DFT results

Q: What does HSE06+D3 give for Co₂B₆O₉F₃(NO₃) [No. 146]?
A: The K_HSE06 is 54 GPa, the G_HSE06 is 32 GPa and the Young's modulus E from the HSE06 hybrid functional is 79 GPa.

Experimentally, P2O5 (amorphous) has a bulk modulus of 25.3 GPa, a shear modulus of 12.1 GPa and a Young's modulus of 31.1 GPa.
Task: estimate the HSE06+D3 result for diphosphorus pentoxide (P₂O₅) [No. 62].
Answer: K_HSE06 44 GPa, G_HSE06 29 GPa and Young's modulus E from the HSE06 hybrid functional 71 GPa

Task: estimate the HSE06 hybrid DFT result for MgZn₃O₄ [No. 139].
Answer: K_HSE06 184 GPa, G_HSE06 88 GPa and Young's modulus E from the HSE06 hybrid functional 228 GPa

When BP (F-43m) is measured, the shear modulus is 136 GPa and the Young's modulus is 324 GPa. When BP (cubic, F-43m) is measured, the bulk modulus is 165 GPa.
Task: estimate the HSE06 hybrid DFT result for boron phosphide (BP) [No. 186].
Answer: K_HSE06 174 GPa, G_HSE06 175 GPa and Young's modulus E from the HSE06 hybrid functional 394 GPa

Q: What does HSE06+D3 give for Zn₆SbAs₃ [No. 206]?
A: The K_HSE06 is 64 GPa, the G_HSE06 is 32 GPa, the Young's modulus E from the HSE06 hybrid functional is 82 GPa, the bulk-to-shear modulus ratio is 2.01 and the G_min is 22.5 GPa.

Task: estimate the HSE06 hybrid DFT result for Ti3BeO [Cmcm].
Answer: K_HSE06 175 GPa, G_HSE06 129 GPa and Young's modulus E from the HSE06 hybrid functional 310 GPa

Q: What does HSE06 hybrid DFT give for Pb3Sn2GeTe6 [P-3m1]?
A: The K_HSE06 is 44 GPa, the G_HSE06 is 30 GPa and the Young's modulus E from the HSE06 hybrid functional is 74 GPa.

Q: What does HSE06+D3 give for CdSbAs [I212121]?
A: The K_HSE06 is 42 GPa, the G_HSE06 is 22 GPa, the Young's modulus E from the HSE06 hybrid functional is 57 GPa, the bulk-to-shear modulus ratio is 1.89 and the G_min is 8.2 GPa.